- non-crystalline SiO₂ with 4.1 surface OH groups per square nanometer, MoCl5 adsorbed on a full inhibitor layer of benzotriazole (bound by benzotriazole + OH* → C6H4N3* + H2O; 2.1 per nm²), less one molecule per cell,, 1.45 nm² slab cell, gas phase at 10 Pa: transition-state theory on rev-vdW-DF2//r2SCAN+rVV10 (remark: not checked against measurements; one patch of a glass that a learned potential made; the reference layer relaxed to a lower form; the slab has a lower form; with estimated vibrations) log10(equilibrium coverage) of the molecularly adsorbed species at 400 °C, as a fraction of sites and with reactions neglected -7.6
- gas-phase reaction SiMe3(NHSiMe3) + NH3 → SiMe2(NH2)(NHSiMe3) + CH4: transition-state theory on ωB97M-V//PBE0-D3(BJ) (remark: not checked against measurements; the barrier from the reactants' complex may be much higher) decadic logarithm of the rate per molecule (s⁻¹) at T = 200 °C with 100 Pa of the co-reactant -20.6, decadic logarithm of the rate per molecule (s⁻¹) at T = 300 °C with 100 Pa of the co-reactant -16.6, decadic logarithm of the rate per molecule (s⁻¹) at T = 400 °C with 100 Pa of the co-reactant -13.8
- beta-silicon nitride, vacancy–vacancy complex (Va_N–Va_Si), charge +1, spin 1, on the N site with 3 Si at a mean 1.73 Å, about C1 symmetry, nucleus: Si with 4 N at 1.71 to 1.74 Å, 3.25 Å from the atom with the most spin, mean of 2 alike: HSE06 spin-up minus spin-down electron count in the atom's Voronoi cell 0.004 electrons, net s-electron spin within the atom's projector augmented-wave sphere -0.003 electrons, PAW-sphere p spin population of the atom -0.006 electrons, Nd↑ − Nd↓ in the atom's PAW sphere 0.009 electrons
- commensurately strained In₀.₅Ga₀.₅As on (001) InP, Ga atom (bonded to 4 As at 2.48 Å; 2.2 Å into the In0.5Ga0.5As from the interface) in a stack: HSE06 (remark: one small model of the interface; the alloy is an ordered stand-in) ground-state intrinsic atomic orbital (IAO) charge on the gallium atom 0.11 e
- (2×2)-O_hcp/Ru(0001) at θ_O = 0.25, Cl atom (bonded to Al; one of 2 alike) of intact adsorbed AlCl3, surface coverage 0.99 nm⁻²: r2SCAN ΔSCF on r2SCAN+rVV10 geometries (remark: its lab check passed, but had no case like this) Cl 2p3/2 core-level binding energy relative to EF (calibrated against one experimental peak) 198.69 eV
- neutral Ge atom interacting with a neutral Cd atom in vacuum, lowest-lying state found, measured from the free-atom dissociation limit: scalar-relativistic r2SCAN (remark: not checked against measurements) pair potential V(r) at r = 0.8 Å 444.3 eV, pair potential V(r) at r = 0.9 Å 280.6 eV, pair potential V(r) at r = 1 Å 174.9 eV, pair potential V(r) at r = 1.1 Å 108.8 eV, pair potential V(r) at r = 1.2 Å 68.34 eV, pair potential V(r) at r = 1.3 Å 43.42 eV
- non-crystalline Al₂O₃ with 7.2 surface OH groups per square nanometer, reaction C2H3O2* + H* → AcOH at a full inhibitor layer of acetic acid (bound by AcOH + OH* → C2H3O2* + H2O; 5.4 per nm²), in-plane cell area 1.11 nm²: transition-state theory on optB88-vdW//r2SCAN+rVV10 (remark: r2SCAN+rVV10 missed its lab check on layers' densities and losses; an unconfirmed saddle; one patch of a glass that a learned potential made; the slab has a lower form; with estimated vibrations) Arrhenius Ea of the forward reaction at 250 °C 1.69 eV, log10 k_fwd (k_fwd in s⁻¹) at 250 °C -2.8, common logarithm of the rate coefficient for the reverse process (per second) at 250 °C 9.5
- *CH₂CCH → *CHCCH + *H on TaSi₂(101̄2) (Si-terminated): rev-vdW-DF2 (remark: this method missed its lab check; the surface itself rearranges) Ea from the adsorbed reactant 0.77 eV
- non-crystalline Ga-Zn oxide of metal composition Ga:Zn = 1:1, Zn atom (bonded to 4 O; 3.28 Å from the defect) at interstitial H (charge -1; as a hydroxyl; nearest metals Zn at 2.3 Å, Ga at 2.3 Å, Ga at 2.5 Å, Ga at 3.2 Å and Zn at 3.3 Å): HSE06 on r2SCAN geometries (remark: such values missed their lab check; a learned potential made the glass; it may ionize in a larger cell; metals trap two of the electrons, and in HSE06 such forms are almost never as stable as charge +1; includes a lasting rearrangement of the glass) ⁶⁷Zn C_Q -4.0 MHz
- the gas-phase ion-pair formation e⁻ + SiMe3(dmp) → SiMe2(dmp)⁺ + CH3⁻ + e⁻, dmp: 3-dimethylaminopropyl: B2GP-PLYP-D3(BJ)//ωB97X-D3(BJ) (remark: not checked against measurements) thermochemical threshold Eth(0 K) 7.43 eV
- O-site H (H_O) in a low-density amorphous InGaZnO₄ model (4.75 g/cm³), mean over sites, EF = E_CBM, vs. ½O₂ and ½H₂: DD-PBE0 (remark: a learned potential made the glass; not checked against measurements; some of its traps are shallow in r2SCAN, and may ionise in a larger cell) energy required to form the defect in charge state -1 3.54 eV
- gaseous [Bi(OtBu)3]2: PBE0-D3(BJ) shortest Bi-O bond length (center to ligand) 2.053 angstrom, largest Bi-O separation between central Bi and a ligand O 2.776 angstrom, intrinsic atomic orbital charge on the central Bi 1.46 e, q(Bi) of the central atom from Bader analysis 1.87 e, through-space distance between the two central atoms 3.883 angstrom
- non-crystalline In-Ga oxide of metal composition In:Ga = 3:1, In atom (with a share of the trapped electrons; neighbours O at 2.10, 2.14 and 2.19 Å; nearest metal Ga at 2.64 Å; 2.02 Å from the defect) at an O vacancy (charge 0; the missing O was bonded to 1 In and 2 Ga; nearest metals Ga at 2.0 Å, In at 2.0 Å, Ga at 2.7 Å, Ga at 3.2 Å and In at 3.5 Å): r2SCAN (remark: not checked against measurements; a learned potential made the glass; with the core hole its sign may differ) In 1s XPS binding energy shift (initial-state approximation) referenced to the mean of all In sites in the defect-free film 0.03 eV, initial-state In 1s core-level binding energy shift relative to the same atom in the defect-free structure 0.28 eV
- otherwise hydrogen-covered, 2×1-reconstructed (001) surface of silicon, reaction SnH3* + H* → SnH2* + H2(g) (elimination from an adsorbed fragment; the group's H leaves with the other site's H) at the two atoms of one dimer (Ge-SnH3 and Ge-H), A_cell = 2.36 nm²: r2SCAN+rVV10 (remark: not checked against measurements) activation energy Ea 1.72 eV
- hydroxylated (1̄11) face of monoclinic-phase HfO₂ bearing 2.3 terminal and 2.3 bridging OH groups per square nanometer, P atom (in C4H10O3P; bonded to 3 O and C) of reacted BuPO3H2 (split into C4H10O3P (on Hf) and H (on O)), surface coverage 0.76 nm⁻²: r2SCAN+rVV10 (remark: other products may be lower) shortest P–O bond length 1.52 angstrom, maximum P–O bond length 1.57 angstrom, d_P-C 1.79 angstrom, height relative to the topmost heavy atom of the surface before adsorption 0.9 angstrom
- Si(100)-(2×1), with one F on each dimer atom, one impact of a neutral 35 eV Ar atom, incident along the normal, on a line that passes 1.31 Å from Si 2.5 Å below the top and 0.63 Å from Si 3.9 Å below the top, slab at 0 K, at the moment of the greatest force on the projectile: r2SCAN+rVV10 on r2SCAN geometries (remark: not checked against measurements; one trajectory, not a mean) relative potential energy (reference: substrate at rest, projectile far from the surface) 18.11 eV